First-principles data

DFT-LDA gives Na8InHg3Pb4 in P-6m2, No. 187 (-1.5% (0001) biaxial strain) a volume of 26 Å³ per atom.
DFT (PBEsol) predicts that Nb6WC2N5 in P3m1, No. 156 has a lattice constant a of 2.946 Å, a lattice constant c of 19.95 Å, a density of 9.246 g/cm³ and a mean distance to the nearest neighbour of 2.196 Å.
PET-MAD-S 1.6+D3(BJ) (machine-learned potential) predicts that GeSn3S5Se3 in Pm (+1.6% biaxial strain in the (001) plane) has an energy relative to the unstrained cell of 5.552 meV/atom and a mean in-plane stress, positive in tension of 2.342 GPa.
PET-OMat-S (machine-learned potential) predicts that ordered WSe0.5Te1.5 in P-3m1, No. 164 (remark: doubtful: it includes the strain energy of another functional's geometry) has an energy of formation of -0.2 eV per atom.
CHGNet 0.3.0 (machine-learned potential) gives Si2CGe in Cm (-1% biaxial strain in the (010) plane) (remark: doubtful: it relaxed to a cell whose proportions differ from the given one's by over 8%) an energy relative to the unstrained cell of 2.228 meV/atom and a mean in-plane stress, positive in tension of -2.276 GPa.
DFT (PBE) gives a two-dimensional crystal of ordered SiAs0.5P0.5 (remark: doubtful) an ionization potential of 5.7 eV.
GFN1-xTB (tight binding) gives ordered Ge0.4Sn0.6 in R-3m, No. 166 a volume of 30 Å³ per atom.
PW91 predicts that Ti2Fe3Ga in P63/mmc, No. 194 (remark: doubtful: it includes the strain energy of another functional's geometry) has an energy of formation of -0.3 eV per atom.
DFT (PBEsol) predicts that 2H-silicon carbide in P63mc, No. 186 (-1.5% uniaxial deformation along [11-20], cell otherwise fixed) has a lowest optical phonon at the zone centre (negative if imaginary) of 251.6 cm⁻¹.
DFT (PBE) predicts that GaAlNAs in P-6m2, No. 187 (remark: doubtful) has a density of states within about 0.2 eV of the Fermi level of 0.143 states/eV per atom.
HSE06@PBE predicts that Ge2As2Te5 in P-3m1, No. 164 (biaxially strained by +4.5% in the (0001) plane, cell otherwise fixed) has a calculated band gap of 0.5 eV.
PET-OMAD-S (machine-learned potential) predicts that ordered Ga0.5Al0.5Sb in P-4m2, No. 115 has a volume of 29 Å³ per atom.